Calculated properties

Calculations on the C54 TiSi2(001) / 7 atomic planes of N-terminated rock-salt TaN(111) / C54 TiSi2(001) junction (listed from the bottom up, matched at 3:7:3 surface cells, strained by up to 0.4%, each crystal's close-packed rows turned from the last one's by 18° then 18°, with a the shortest axis and c the longest) with DFT-PBEsol (remark: the same calculation in r2SCAN missed its lab check; an idealized interface; a layer is distorted or partly rebuilt; counted to the lower form of the bare face) yield a work of adhesion (between the lower TiSi2 and the TaN) of 2.36 J/m² and a work of adhesion (between the TaN and the upper TiSi2) of 2.37 J/m².

Calculations on the 7-atomic-layer N-terminated rock-salt TaN(111) interlayer between two C11b-type WSi2(110) slabs (bottom-to-top order, 3:7:3 commensurate interface supercell (surface cells per layer), max. strain 3.4%, layer-to-layer twist of close-packed rows 19°, then 19°) with DFT (r2SCAN) (remark: this method missed its lab check; an idealized interface; a lower structure may exist; a layer is distorted or partly rebuilt; counted to the lower form of the bare face) yield a work of adhesion (between the lower WSi2 and the TaN) of 1.78 J/m² and a work of adhesion (between the TaN and the upper WSi2) of 1.59 J/m².

Calculations on the Os2Al3-type Ru2Al3(110) / 4 atomic planes of hcp Ru(0001) / Os2Al3-type Ru2Al3(110) junction (listed from the bottom up, matched at 3:15:3 surface cells, strained by up to 2.3%, each crystal's close-packed rows turned from the last one's by 25° then 25°) with RPBE (remark: the same calculation in r2SCAN missed its lab check; an idealized interface) yield a work of adhesion (between the lower Ru2Al3 and the Ru) of 3.36 J/m².

With DFT-PBEsol, we obtain for the stack of fcc aluminum (111) topped by B20-phase CoSi (001) (stacking from bottom to top, 15:5 coincidence cell, strain ≤ 3%, close-packed rows rotated by 3° from one crystal to the next) (remark: the same calculation in r2SCAN missed its lab check; an idealized interface) a work of adhesion (between the lower Al and the upper CoSi) of 2.53 J/m².

Calculations on the fcc Cu(111) / L12 Ni3Si(111) junction (ordered bottom → top, 4:1 lateral supercell, strained ≤1.6%, close-packed directions in parallel) with DFT (r2SCAN) (remark: this method missed its lab check; an idealized interface; it has moments that may be an artifact) yield a work of adhesion (between the lower Cu and the upper Ni3Si) of 3.37 J/m².

Calculations on the C40 VSi2(0001) / 4 atomic planes of hcp Ru(0001) / C40 VSi2(0001) junction (listed from the bottom up, matched at 1:3:1 surface cells, strained by up to 2.2%, close-packed rows parallel) with DFT-PBEsol (remark: the same calculation in r2SCAN missed its lab check; an idealized interface) yield a work of adhesion (between the lower VSi2 and the Ru) of 5.20 J/m².